Simulation summary

Q: What does r2SCAN+rVV10//rev-vdW-DF2 give for the reaction Pt(MeCp)* → Pt* + (MeCp)* on Si-terminated PtSi(011) (axes b < a < c) (remark: this method puts whole depositions too far uphill)?
A: The reaction energy (each species adsorbed separately) is 0.36 eV.

Q: What does transition-state theory on r2SCAN+rVV10 give for the reaction Ge2H6(g) → GeH3* + GeH3* (dissociative adsorption) at neighbouring atoms of two dimers in one row (bare Ge and bare Ge) on otherwise H-terminated Si(001)-(2×1) (2.36 nm² simulation cell) (remark: this method missed its lab check on barriers)?
A: The log10 of the rate constant of crossing the barrier in s⁻¹ (from the adsorbed state, 800 °C) is 9.6 and the log10 of the rate constant of crossing the barrier in s⁻¹ (from the adsorbed state, 1000 °C) is 10.0.

Task: estimate the hybrid DFT (HSE06) result for a pair made of a C substitutional on O and an O-site vacancy in ZrHfO4 (Pc) (polar orthorhombic phase, Hf and Zr in alternate (001) planes, charge +3, spin 1/2, on the O site with 1 Hf and 2 Zr at a mean 2.11 Å and the O site with 2 Hf and 1 Zr at a mean 2.11 Å, about C1 symmetry, nucleus: Zr with 6 O at 2.04 to 2.28 Å and 1 C at 2.27 Å, 2.27 Å from the atom with the most spin) (remark: the isotropic part is numerically unsure by about 3 MHz; the isotropic part lacks core polarization).
Answer: principal ⁹¹Zr hyperfine value (smallest in size) -6.54 MHz, principal ⁹¹Zr hyperfine value (middle in size) 13.2 MHz and principal ⁹¹Zr hyperfine value (largest in size) 15.9 MHz

Task: estimate the r2SCAN ΔSCF on r2SCAN+rVV10 geometries result for a surface In atom (bonded to 5 O, and to Cl of the adsorbate; 0.9 Å below the adsorbate-free surface's top heavy atom; one of 2 alike) beside reacted MoO2Cl2 (split into ClMoO2 (on In and O) and Cl (on In)) on clean In2O3(111) (bixbyite, space group Ia-3) (adsorbed at a surface density of 0.56 × 10¹⁴ per cm²) (remark: its lab check passed, but had no case like this; its calibration, in a metal, may not carry over; other products may be lower).
Answer: core-level In 3d5/2 binding energy (from the vacuum level of the adsorbate-free surface, calibrated to one measured line) 449.38 eV